DFT results

Calculations on near-interfacial N_i defect in a SiO2/Si3N4 stack (host a-SiO2, depth from interface 1: 1.2 Å, bonded neighbors: 1 N at q = +3, 3 Si at q = -3) with HSE (remark: one site in one model; its rebonding leaves an atom further out short of a bond; the defect moves or rebonds away from this site; not converged with the cell's size; its depth differs with its charge; this method missed its lab check) yield a transition level above valence band of amorphous Si3N4 (+2/+1) of 0.29 eV, a transition level below conduction band of amorphous Si3N4 (+2/+1) of 4.15 eV, a transition level above valence band of amorphous SiO2 (+2/+1) of 2.70 eV and a transition level below conduction band of amorphous SiO2 (+2/+1) of 4.77 eV.
With r²SCAN, we obtain for a H–N defect pair (H_i–N_O) in hafnium dioxide (space group Pca21, No. 29) (charge +2, at a 3-fold site of O, C1 symmetry, atom: the defect's N, with 1 H, 1 O and 2 Hf as neighbours) a single-atom (Einstein) wavenumber (stiffest axis, with all other atoms held) of 986 cm-1, a single-atom (Einstein) wavenumber (middle axis, with all other atoms held) of 730 cm-1 and a single-atom (Einstein) wavenumber (softest axis, with all other atoms held) of 612 cm-1.
Calculations on a C atom (in a molecule with no bond to the surface; bonded to 3 H and O; one of 3 alike) of intact adsorbed SiPh(OMe)3 on silanol-terminated SiO2 (α-cristobalite, (101) face) with 4.9 single ≡Si–OH sites per nm² (at a coverage of 0.61/nm²) with PBEsol ΔSCF on r2SCAN+rVV10 geometries (remark: not checked against measurements) yield a core-level C 1s binding-energy shift (relative to C bonded to 3 H and O in gaseous SiPh(OMe)3) of 0.25 eV.
With RPBE on r2SCAN geometries, we obtain for vacancy-mediated migration of Pd in trimolybdenum silicide (space group Pm-3n, No. 223) (substitutional on the Mo site, paired with V_Mo) (remark: not checked against measurements) a solute-vacancy binding energy (positive if they attract) of 1.12 eV.
With PBEsol on r2SCAN geometries, we obtain for vacancy-mediated migration of Ca in niobium subnitride (space group P-31m, No. 162) (substitutional on the Nb site, paired with V_Nb) (remark: not checked against measurements) a solute-vacancy binding energy (positive if they attract) of 0.34 eV.
Calculations on the reaction Rh(Me-amd)(CO)2* → Rh(CO)2* + Me-amd* on Rh(111) precovered with 1.9 Me-amd per nm² (1.57 nm² cell, Me-amd: N,N'-dimethylacetamidinate) with r2SCAN+rVV10//rev-vdW-DF2 (remark: the same calculation in rev-vdW-DF2 missed its lab check on clean surfaces' barriers; the saddle has no imaginary mode on a rigid slab; the saddle is mainly another motion than the bond's breaking; the slab's lower magnetic state isn't used) yield an activation barrier from the adsorbed reactant of 0.12 eV and an energy of the transition state relative to the gas-phase reactant of -3.89 eV.
Calculations on V_O near the a-HfO2/a-SiO2 interface (depth in a-SiO2 = 0.8 Å, relative to interface 1) with HSE (remark: one site in one model; a nearby site is lower; a lower state of another sort isn't counted; this method missed its lab check) yield a transition level above valence band of amorphous HfO2 (+2/0) of 1.97 eV.
Calculations on an O atom (bonded to 3 Ga; 3.82 Å from the defect) (the higher in shift of 2 such) at an O vacancy holding two H (charge 0; as two H on metals; the missing O was bonded to 2 Ga and 1 Zn; nearest metals Ga at 1.8 Å, Ga at 2.4 Å, Zn at 2.6 Å, Ga at 3.0 Å and Ga at 3.6 Å) in a-InGaZnO (In:Ga:Zn = 1:4:1) with r²SCAN (remark: not checked against measurements; a learned potential made the glass; includes a lasting rearrangement of the glass; with the core hole its sign may differ) yield an initial-state O 1s binding-energy shift (relative to its element's mean in the defect-free film) of 0.69 eV and an initial-state O 1s binding-energy shift (relative to the same atom without the defect) of 0.09 eV.
Calculations on SiHI2_ad on the Si termination of tetragonal WSi2(112) already bearing O adatoms at an areal density of 12.9 nm⁻² (1.24 nm² surface supercell) with rev-vdW-DF2 (remark: the surface itself rearranges; may include a further rebuilding of the surface) yield a net Bader charge on the adsorbate of -0.10 e, a work function change on adsorption of -0.32 eV and a highest harmonic wavenumber of the adsorbate of 2152 cm-1.
With harmonic transition-state theory on r2SCAN+rVV10//rev-vdW-DF2, we obtain for the Si2H6* → 2SiH3* step on Si-terminated NiSi2(111) + 15.6 Ni/nm² (1.15 nm² surface supercell) (remark: the same calculation in rev-vdW-DF2 missed its lab check on clean surfaces' barriers; the surface itself rearranges) a log10 of the backward rate constant in s⁻¹ (300 °C, per site at unit coverages) of 1.1 and a log10 of the reaction probability per collision from the gas (300 °C) of 0.0.
Calculations on the aqueous ligand exchange [RuBr(H2O)5]²⁺ + Br⁻ → [RuBr2(H2O)4]⁺ + H2O with r2SCAN-D4/SMD//B3LYP-D4 with 12 explicit outer waters (remark: the same calculation in ωB97M-V/SMD missed its lab check; the method's mean absolute error on like measurements is 2.9 log units) yield a log10 of the binding constant at 25 °C of 0.6.
Calculations on an N vacancy plus H close to the interface between Si3N4 and a polar face of GaN (Si3N4/GaN interface #1 (Ga-polar, (0001)), 5.1 Å on the amorphous Si3N4 side) with r²SCAN (remark: one site in one model; includes a wider rearrangement of the stack; the passivant doesn't stay bonded at the defect; its rebonding leaves an atom further out short of a bond; its depth differs with its charge; not checked against measurements) yield a passivation reaction energy (negative if exothermic) exchanging atoms with H2 molecules (Fermi level at mid-gap of GaN) of -1.28 eV.